First-principles data

With r2SCAN, we obtain for CdPdH (space group P4/mmm, no. 123) a net moment of 0.0 μB per atom.

Calculations on V4KC2O2 (space group P-3m1, no. 164) with r2SCAN yield a density of 5.15 g/cm³, an energy above competing phases of 79 meV/atom, a cohesive energy of 5.80 eV/atom and a states at Fermi level of 0.26 per eV per atom.

Calculations on FeN2H5Cl (space group P1, no. 1) with r2SCAN+rVV10 yield a largest atomic moment of 3.22 μB, a magnetisation of 0.00 T and a lead of parallel spins over the best other order of -63.6 meV per magnetic atom.

With r2SCAN, we obtain for Fe2CuAgTe4 (space group I-42m, no. 121) a largest atomic moment of 3.38 μB, a magnetisation of 0.00 T and a lead of parallel spins over the best other order of -312 meV per magnetic atom.

Calculations on PtThGe (space group P63mc, no. 186) (compare: mixture) with RPBE yield a band gap in RPBE of 0.00 eV.

Calculations on TlCdI3 (space group Pnma) with HSEsol yield a calculated least direct gap of 2.92 eV, a calculated band gap with spin-orbit coupling of 2.55 eV, a density of 6.50 g/cm³ and an energy above competing phases of 3 meV/atom.

Calculations on MnSb2F12 (space group P-1, no. 2) with r2SCAN+rVV10 yield a calculated least direct gap of 2.67 eV.

Calculations on FeLi2KO4 (space group I-42m, no. 121) with PBE yield an energy of formation of -1.6 eV per atom.

With r2SCAN+rVV10, we obtain for MnO3H3 (space group P1, no. 1) a density of 3.41 g/cm³, an energy above competing phases of 29 meV/atom, a cohesive energy of 4.15 eV/atom and a states at Fermi level of 0.01 per eV per atom.

Calculations on SrLi2Ge (space group Pmmn, no. 59) with r2SCAN yield a density of 3.14 g/cm³, an energy above competing phases of -34 meV/atom, a cohesive energy of 2.70 eV/atom and a states at Fermi level of 0.09 per eV per atom.

With r2SCAN+U, we obtain for V2AlO5 (space group Fdd2, no. 43) a density of 3.78 g/cm³ and an energy above competing phases of 95 meV/atom.

Calculations on AlLiK2P2 (space group Ibam, no. 72) with r2SCAN+rVV10 yield a volume of 23 Å³ per atom.

Calculations on PdCo4CeP3 (space group Cmcm, no. 63) with r2SCAN yield a calculated band gap of 0.0 eV.

With DD-r2SCANH with spin-orbit coupling, we obtain for valentinite (Sb2O3) an excess of the least direct gap over the band gap by DD-r2SCANH of 0.00 eV.

With PBE, we obtain for ordered DyOI0.5Cl0.5 (space group Cmcm, no. 63) an energy of formation of -2.9 eV per atom.

Calculations on VScBO4 (space group Pnma, no. 62) with r2SCAN yield a calculated band gap of 1.9 eV.

With r2SCAN, we obtain for Bi3Cd3La (space group P63/mmc, no. 194) an energy of formation of -0.3 eV per atom.

With r2SCAN+rVV10, we obtain for ordered CsInI0.5Br2.5 (space group I4, no. 79) a volume of 38 Å³ per atom.

With HSE06, we obtain for K3As11 (space group R3, no. 146) a calculated least direct gap of 1.93 eV.

With r2SCAN, we obtain for NdMg6Pt3 (space group P-6m2) an energy of formation of -0.6 eV per atom.

With r2SCAN, we obtain for ordered Cs0.5Li1.5Te (space group P4/nmm, no. 129) a density of 3.89 g/cm³, an energy above competing phases of 17 meV/atom and a cohesive energy of 2.87 eV/atom.

Calculations on alpha-RuP4 (space group P21/c, no. 14) (no spin) with r2SCAN yield a density of 4.82 g/cm³ and a cohesive energy of 4.48 eV/atom. When RuP4 (r (CdP4 type), P21/c) is measured, the density is 4.86 g/cm³ (298 K, X-ray density).

With HSE06, we obtain for ordered Cd0.25Zn0.75Te (space group Cm, no. 8) a net moment of 0.0 μB per atom.

With DD-RSH-CAM with spin-orbit coupling, we obtain for Ga2K2GeAs4 (space group Ibam, no. 72) a calculated excess of the least direct gap over the band gap by DD-RSH-CAM of 0.00 eV.